First-principles data

At the r²SCAN level, Ag3BiTe3 (space group R-3) shows a modulus of elasticity in shear of 14 GPa and an elastic modulus (E) of 38 GPa.
At the r²SCAN level, Mo2FeB2 (space group P4/mbm) shows a modulus of elasticity in shear of 188 GPa and an elastic modulus (E) of 463 GPa.
At the r²SCAN level, AlSi$_{6}$P (space group R3m) shows a modulus of elasticity in shear of 61 GPa and an elastic modulus (E) of 149 GPa.
At the r2SCAN+U level, CaMn$_{2}$SnO$_{6}$ (space group R3) shows a modulus of elasticity in shear of 67 GPa and an elastic modulus (E) of 175 GPa.